Within r2SCAN+rVV10, harmonic, RbAuTe (P63/mmc) is found to have a root-mean-square displacement of Te along one axis at 298 K by r2SCAN with dispersion forces of 0.123 Å.
IrKTe₂ (P-3m1, no. 164) (element: Te) was studied in r2SCAN+rVV10, harmonic, where its root-mean-square displacement of Te along one axis at 298 K by r2SCAN with dispersion forces equals 0.083 Å.
marcasite FeTe₂ (Pnnm, no. 58) (element: Te) was studied in r2SCAN+rVV10, harmonic, where its root-mean-square displacement of Te along one axis at 298 K by r2SCAN with dispersion forces equals 0.062 Å.